Simulation summary

Calculations on Mg3V2O8 (magnesium orthovanadate) in Cmce (+1.2% strain applied along the [001] axis) with r2SCAN meta-GGA yield a lowest ω_opt(Γ) (< 0 if imaginary) of 143.1 cm-1, an average electronic part of the relative permittivity of 3.555 and an orientationally averaged refractive index in the long-wavelength limit of 1.885. Calculations on Zn2SnTe2Se2 in P2 (under 4 GPa) with PET-MAD-S 1.6 (machine-learned potential) yield a cell volume per atom of 27 Å³/atom. Calculations on ordered Ga0.8Al0.2P0.2Sb0.8 in R3m with DFT (PBEsol) yield a ΔH_f of -0.1 eV per atom. Calculations on Cd3HgSb4P4 in R3m with DFT (PBEsol) yield a bulk modulus K of 48 GPa. Calculations on ordered Ge0.125Si0.875 in P-4m2 (-1.5% strain applied along the [001] axis) with GFN1-xTB (tight binding) yield a cell volume per atom of 22 Å³/atom. With N12, we obtain for Cu2In3 in P-3m1 (with the lattice vectors of Pd2In3) a theoretical band gap of 0.0 eV. Calculations on GaAl2BN4 in I-42m (ε_biax = -3% in the (001) plane) with DFT (PBEsol) yield a lowest ω_opt(Γ) (< 0 if imaginary) of 259.4 cm-1, an average electronic part of the relative permittivity of 5.156, a mean phonon thermal conductivity κ_ph at a temperature of 300 K of 96.86 W/(m K), a lattice thermal conductivity perpendicular to the c axis at 300 K of 103.1 W/(m K), a κ_L along the c axis at 300 K of 84.36 W/(m K) and an average lattice thermal conductivity of the isotopically pure crystal at 300 K of 102.3 W/(m K). With PBEsol+D3(BJ), we obtain for GaAl3AsSb3 in P3m1 (-1.2% uniaxial strain along [0001]) a cell volume per atom of 27 Å³/atom. Calculations on AgSr2LaSe4 in P2/m (on the lattice of NaSr2LaSe4) with DFT (PBEsol) yield a theoretical lowest direct band-gap energy E_dir of 1.404 eV. With PET-OMat-S (machine-learned potential), we obtain for MnPt5 in Cmmm (remark: without LO-TO splitting) a highest phonon wavenumber at q = 0 (without LO–TO splitting) of 199 cm-1. With HSE06 hybrid DFT, we obtain for TlScCdF6 in P312 a cell volume per atom of 19 Å³/atom. With N12, we obtain for CoGaSn in F-43m a cell volume per atom of 17 Å³/atom. Calculations on Rb4I3BrF4 in Amm2 (+0.5% strain applied along the [001] axis) with r2SCAN meta-GGA yield a lattice parameter along the a axis of 5.839 Å, a lattice parameter b of 5.840 Å, a cell parameter along the c axis of 20.88 Å, a ρ of 4.099 g/cm3, a ⟨d_NN⟩ of 2.643 Å and a shortest bond length from F to its first coordination sphere of 2.474 Å. With AM05, we obtain for KSrRhF6 in P312 (remark: doubtful) a conduction-band effective mass of 4.46 m₀. Calculations on BaCaTe2 in R3m with DFT (PBEsol) yield a ΔH_f of -1.6 eV per atom. Calculations on SrAgZn2Ga in Imm2 (with the lattice vectors of SrMgZn2Ga) with DFT (PBEsol) yield a ρ(300 K) of 22 μΩ·cm. With SevenNet-0 (machine-learned potential), we obtain for C15 TiCo2 in Fd-3m (remark: without LO-TO splitting) a highest phonon wavenumber at q = 0 (without LO–TO splitting) of 394 cm-1. Calculations on BaGe2Te3 in P-3m1 with PET-OMAD-S (machine-learned potential) (remark: without LO-TO splitting) yield a highest phonon wavenumber at q = 0 (without LO–TO splitting) of 150 cm-1. With MS-PBEl, we obtain for FeRh2In in Fm-3m (remark: doubtful: it includes the strain energy of another functional's geometry) a ΔH_f of -0.3 eV per atom. With r2SCAN+D3(BJ), we obtain for Te2Se in R3m (-1.2% biaxial strain in the (0001) plane) an E_strained − E_unstrained of 2.314 meV/atom and an average of the two in-plane principal stresses (tension taken as positive) of -0.995 GPa. Calculations on NiCu5 in P-6m2 with r2SCAN meta-GGA yield a lattice parameter along the a axis of 2.507 Å, a cell parameter along the c axis of 12.39 Å, a ρ of 9.264 g/cm3 and a ⟨d_NN⟩ of 2.502 Å. Calculations on ordered Sc2Si0.5Ge0.5S in I-4m2 with r2SCAN meta-GGA yield a ΔH_f of -1.5 eV per atom. Calculations on Co3Si in Pm-3m with OFR2 yield a cell volume per atom of 10 Å³/atom. Calculations on GaAl2P2Sb in Imm2 (on the lattice of GaAl2P2As) with HSE06 hybrid DFT yield a theoretical lowest direct band-gap energy E_dir of 1.436 eV.